Calculated properties

Q: What does r2SCAN+U give for Li₅Fe₃Ti₂O₁₀ (space group P1)?
A: The formation energy from the elements is -2.4 eV/atom.

Q: What does r2SCAN+rVV10 give for Cu4AuPO4 (space group P-1)?
A: The cell volume per atom is 13 Å³/atom.

Q: What does r2SCAN+U give for LiMg₂Fe₃O₄(BO₃)₂ (space group Pbam)?
A: The largest atomic magnetic moment is 3.98 μB, the saturation magnetisation μ_0M_s is 0.00 T and the lowest energy among non-FM spin configurations, referenced to FM is -124 meV per magnetic atom.

Task: estimate the r2SCAN+U+rVV10 result for CuHgO₂ (space group C2/m).
Answer: energy gain of the lowest magnetic state found (collinear or noncollinear) over the trial's own order 0.0 meV per magnetic atom, stabilisation energy of non-collinear magnetic order at fixed crystal structure 0.0 meV per magnetic atom, noncollinear stabilization energy relative to the most stable collinear configuration 0.0 meV per magnetic atom, energy gain of noncoplanar order over the lowest coplanar or collinear state 0.0 meV per magnetic atom, stabilisation of the most favourable collinear or non-collinear magnetic structure with respect to FM 11 meV per magnetic atom and net magnetization μ₀M with unconstrained spin directions 0.00 T

Q: What does r2SCAN+rVV10 give for Ti₃PtP₂ (space group Pmma)?
A: The mass per unit volume is 7.07 g/cm³, the energy above the convex hull of competing phases is 81 meV per atom, the cohesive energy (E_coh) is 5.82 eV/atom and the electronic DOS g(EF) is 0.75 per eV per atom.

Q: What does r2SCAN meta-GGA give for ilmenite magnesium metastannate?
A: The cell volume per atom is 11 Å³/atom.

Task: estimate the r2SCAN+U result for KFe2(HSeO3)(SeO3)3 (space group P2).
Answer: shear modulus μ 26 GPa and Young's modulus E 65 GPa

Task: estimate the r2SCAN meta-GGA result for In₂Ti₂VS₆ (space group P3̄1m).
Answer: largest atomic magnetic moment 1.87 μB, saturation magnetisation μ_0M_s 0.00 T, Fermi-level spin polarization magnitude 0.00 % and lowest energy among non-FM spin configurations, referenced to FM -41 meV per magnetic atom